Computed values

Compound & Symmetry & System & observed & Theory & Result \\
\hline
SnPbMg$_2$Se$_2$Te$_2$ & P3m1 & - & - & DFT-HSE06 & calculated E$_g$^dir 1.893 eV; median optical excitation energy 4.569 eV \\
C$_{14}$H$_{14}$N$_4$O$_6$ & P$\bar{1}$ & -2.4% strain applied along the [010] axis & - & RS-DDH & calculated E$_g$^dir 5.263 eV \\
Rb$_2$UO$_4$ & I4/mmm & - & - & HISS+SOC & calculated E$_g$^dir 4.572 eV \\
CdZrF6 & P-31c & - & - & CAM-B3LYP & calculated E$_g$^dir 11.36 eV \\
wurtzite ZnSe & - & - & band gap 2.8 eV (wurtzite, 300 K, direct) & DFT-HSE06 & calculated E$_g$^dir 2.475 eV \\
Kr & P6$_3$/mmc & - & Kr (solid, Fm-3m): band gap 11.7 eV (20 K, optical absorption) & evGW0@PBEsol & calculated E$_g$^dir 11.88 eV \\
TlCu$_2$InCl$_6$ & R$\bar{3}$ & -0.75% strain applied along the [11$\bar{2}$0] axis & - & DFT-PBEsol & calculated E$_g$^dir 1.195 eV \\
CaLa2GeO6 & R-3 & - & - & DD-r2SCANH & calculated E$_g$^dir 7.377 eV \\